First-principles data

When TiZr2SrBa2O9 (P-3m1, no. 164) is calculated with SCAN (remark: doubtful: it includes the strain energy of another functional's geometry), the formation energy per atom is -3.62 eV atom⁻¹. We ran DFT (r2SCAN) on In3ZnPt4Y2 (P-4m2, no. 115) and found that its formation energy per atom is -0.80 eV atom⁻¹. When Ba2SO (Pmma) is calculated with MACE-MPA-0 (machine-learned potential), the formation energy per atom is -2.18 eV atom⁻¹. We ran DFT (r2SCAN) on PdTiNi2Ge2 (P-6m2) and found that its formation energy per atom is -0.19 eV atom⁻¹.